Q: What does HSE06 give for La2Cu4P3 [I-4m2] (remark: without LO-TO splitting)?
A: The top optical phonon is 362 cm⁻¹.

Q: What does r2SCAN give for UNi2P2 [P4/nmm]?
A: The net moment is 0.5 μB per atom.

Q: What does PBEsol give for Sn [P4₃2₁2]?
A: The shear modulus (Hill average) is 23.67 GPa, the Young's modulus (Hill average) is 58.91 GPa, the elastic constant C11 is 82.83 GPa, the elastic constant C12 is 16.90 GPa, the elastic constant C13 is 23.71 GPa and the elastic constant C33 is 55.11 GPa.
When Sn (tetragonal (white tin), I41/amd) is measured, the Young's modulus is 53 GPa. When Sn (tetragonal, I41/amd) is measured, the shear modulus is 20.4 GPa (polycrystal).

Q: What does MS-PBEl give for the Cr-Ru-Rh compound CrRu₂Rh₆ [C2/m] (-1.2% biaxial strain in the (001) plane)?
A: The density of states within about 0.2 eV of the Fermi level is 1.033 states/eV per atom.

Q: What does PBEsol give for the scandium aluminum tantalum oxide ScAlTa₂O₈ [I4̄] (remark: doubtful)?
A: The mean electron mass is 1.39 electron masses.

Q: What does r2SCAN give for the Ta-Mo-W-Ni compound Ta₆MoW₄Ni [Imm2] (remark: doubtful: the differences between the cells may be largely numerical noise or rounding)?
A: The lattice constant a is 4.531 Å.

Q: What does r2SCAN+rVV10 give for Br₅HfITl₂ [I4mm]?
A: The lattice constant a is 7.353 Å, the lattice constant c is 11.04 Å, the density is 6.197 g/cm³ and the mean distance to the nearest neighbour is 2.832 Å.

Q: What does SevenNet-0 (machine-learned potential) give for the Ta-Ag compound TaAg₃ [Pm3̄m]?
A: The volume is 18 Å³ per atom.